First-principles data

crystal; space group; method; direct-transition absorption onset at α = 1 × 10⁴ cm⁻¹ [eV]; calculated excess of the optical onset over the energy gap [eV]; direct-transition absorption onset at α = 10 × 10⁴ cm⁻¹ [eV]; direct-transition absorption coefficient α(589 nm) [per μm]; ideal solar cell efficiency for a 0.5 μm thick absorber with direct absorption only [%]
C32H22F10N2O6; P-1, No. 2; r2SCAN+rVV10 shifted to the HSE06 gap; 3.57; 0.04; 3.57; 0.00; 0.9